Calculated properties

| Crystal | Space group | Functional | Result |
|---|---|---|---|
| SnCuO₂ | No. 194 | HSE06 | total magnetic moment per atom 0.39 μ_B/atom |
| InCo₂Mg | No. 225 | PBEsol | C44 106.6 GPa; isotropic Poisson ratio (VRH) 0.260; polycrystalline longitudinal elastic wave velocity vl 5.546 km s⁻¹; polycrystalline transverse sound velocity 3.156 km s⁻¹; Debye temperature from elastic constants 435.8 K |